Computed values

crystal  space group  system  theory  remark  result
In-Ga-Zn oxide (amorphous, 1:4:1 metal atomic ratio)  -  In atom (bonded to 6 O; to 5 O without the defect; 3.84 Å from the defect) at an O vacancy (charge 0; the missing O was bonded to 1 In, 1 Ga and 1 Zn; nearest metals Ga at 1.5 Å, In at 1.8 Å, Zn at 2.5 Å, Ga at 3.3 Å and Ga at 3.5 Å)  LAK on r2SCAN geometries  such values missed their lab check, which had only other elements; a learned potential made the glass  quadrupole coupling C_Q of ¹¹⁵In 188 MHz
SnO₂ (tin dioxide)  No. 136  rutile type, tensile loading in the [110] direction, transverse and shear stresses relaxed  r²SCAN  -  distance between the Sn-O neighbours that the load stretches most (at 0% tensile strain) 2.060 Å; distance between the Sn-O neighbours that the load stretches most (at 1% tensile strain) 2.080 Å; distance between the Sn-O neighbours that the load stretches most (at 2.5% tensile strain) 2.112 Å; distance between the Sn-O neighbours that the load stretches most (at 5% tensile strain) 2.170 Å; distance between the Sn-O neighbours that the load stretches most (at 7.5% tensile strain) 2.233 Å
gaseous Cr(C2H4)(CO)4  -  name: tetracarbonyl(ethylene)chromium  binary-encounter-Bethe (BEB) theory on Hartree-Fock orbitals with an ωB97M-V threshold  not checked against measurements  total electron-impact ionization cross section at 8 eV 0.0403 Å²; total electron-impact ionization cross section at 10 eV 0.412 Å²; total electron-impact ionization cross section at 12 eV 0.976 Å²; total electron-impact ionization cross section at 15 eV 1.96 Å²; total electron-impact ionization cross section at 20 eV 4.63 Å²; total electron-impact ionization cross section at 30 eV 10.4 Å²
Ag/W(110) (single adatom, 1.5% biaxial tensile strain)  -  -  PBEsol  the same calculation in r2SCAN+rVV10 missed its lab check on metal adatoms  adsorption energy from the free atom (negative if bound) -3.152 eV
RhH(PF3)4 adsorbed on Rh(111) precovered with 1.9 PF3 per nm²  -  1.57 nm² cell  optB88-vdW//rev-vdW-DF2  the same calculation in rev-vdW-DF2 missed its lab check on clean surfaces; it binds differently on the clean surface  change in adsorption energy from the clean surface (positive if weaker) -0.72 eV
zircon (ZrSiO₄)  -  F_O–La_Zr, charge -1, spin 1/2, about Cs symmetry, nucleus: Zr with 7 O at 2.14 to 2.35 Å and 1 F at 2.38 Å, with the most spin  HSE06  this charge is never the stable one  net spin on the atom (in its Voronoi cell) 0.729 electrons; net s spin on the atom (in its PAW sphere) 0.067 electrons; net p spin on the atom (in its PAW sphere) -0.004 electrons; net d spin on the atom (in its PAW sphere) 0.579 electrons; net f spin on the atom (in its PAW sphere) 0.001 electrons
gas-phase protolysis Cu(P(CH3)3)(acac) + HCl → Cu(P(CH3)3)Cl + Hacac  -  Hacac: acetylacetone (enol), acac: acetylacetonate  ωB97M-V//ωB97X-D3(BJ)  this method missed its lab check on activation energies  activation enthalpy at 298 K (from separated reactants, singlet path) -36.5 kJ/mol
reaction Si2H6* + F* → SiH3SiH2* + HF* on Si-terminated IrSi(011) (axes b < a < c) precovered with 5.1 F per nm²  -  lateral cell area: 1.57 nm²  r2SCAN+rVV10//rev-vdW-DF2  the same calculation in rev-vdW-DF2 missed its lab check on clean surfaces' barriers; a bond is so stretched that an adsorbate may be little more than its pieces; the barrier may be too high, as the path starts above the reactants' lowest state; the saddle has no imaginary mode on a rigid slab; DFT didn't follow the whole path  reverse activation barrier from the separately adsorbed products 2.49 eV